Calculations on the (331) surface of LiCu2 (space group Fd-3m) with r²SCAN yield a vacuum work function of 3.68 eV.
With r²SCAN, we obtain for tetragonal Y2CuAl8 (space group No. 123) a lowest E_f (antisite pair) of 1.09 eV.
Calculations on hexagonal RbYTe2 (space group No. 194) with r²SCAN yield a crystal density of 4.74 g/cm3, an energy relative to competing phases of -127 meV/atom and an atomization energy per atom of 4.01 eV per atom.
Calculations on trigonal Bi4As2Se3 (space group No. 164) with r2SCAN+D4 yield a heat of formation of -0.24 eV per atom.
With r²SCAN, we obtain for the (102) surface of tetragonal Cu2MnSiTe4 (space group No. 121) (slab: large) an adsorption energy E_ads of H at the r2SCAN level of -0.86 eV, a CH3 adsorption energy (r2SCAN) of -0.67 eV and a difference in adsorption energy (H minus CH3) at the r2SCAN level of -0.19 eV.
With r2SCAN+rVV10, we obtain for the (010) surface of orthorhombic MgZn2Te2S (space group No. 44) an E_surf of 0.52 J/m^2.
Calculations on the (101) surface of orthorhombic Sb5Se (space group No. 44) with RPBE yield an adsorption energy of atomic hydrogen at the GGA-RPBE level of 0.57 eV, a ΔE_ads(OH) at the RPBE level of 0.70 eV and a ΔE(*H) − ΔE(*OH) (GGA-RPBE) of -0.12 eV.
Calculations on tetragonal Be3As2 (space group No. 142) (treated as non-magnetic) with r2SCAN+rVV10 yield a mean atomic volume of 14.8 A^3/atom.
With r²SCAN, we obtain for the (20-1) surface of monoclinic Tb3Si2S8I (space group No. 15) (remark: 4f levels left out) an ionization potential of 6.71 eV.
With r²SCAN, we obtain for trigonal Rb3Y(BO3)2 (space group No. 164) a bulk modulus B0 of 51 GPa.
With r²SCAN, we obtain for hexagonal Sc5Rh2 (space group No. 194) a largest atomic magnetic moment of 0.26 Bohr magnetons, a magnetisation μ0M of 0.11 T and an absolute spin polarisation at the Fermi level of 20 %.
Calculations on the (201) surface of Mg2Pd5Bi (space group Pbam) with r²SCAN (remark: on (201), next to Pd) yield an energy of dissociatively adsorbed H2 with adjacent fragments, using the r²SCAN functional of -1.07 eV.
With r²SCAN, we obtain for Ag2ZnIn2S5 (space group Cm) a bulk modulus B0 of 62 GPa.
Calculations on cubic Ti7NbC8 (space group No. 225) with r²SCAN yield a magnetic moment of 0.00 μB per atom.
With r²SCAN, we obtain for triclinic BaLaZnRuO6 (space group No. 1) a calculated band-gap energy of 1.37 eV.
With r2SCAN, with the LDA for the positron, we obtain for Ti2Ni3Be (space group P63/mmc) (vacancy: Ti) a bulk positron lifetime of 110 ps and a fraction of the positron density within 2 Å of the Ti vacancy of 83 %.